Calculated properties

Formula  Case  Method  Remark  H–H bond length in the adsorbate [Å]
adsorbed H2 on Ir(211) with preadsorbed CH2CHCH2 at 1.8 per nm²  supercell area of 1.09 nm²  rev-vdW-DF2  it may split as it lands  0.75
H2/RhAl(110) adsorption system (Al/Rh-terminated, 8.9 CH3/nm² preadsorbed)  supercell area of 1.01 nm²  rev-vdW-DF2  -  0.75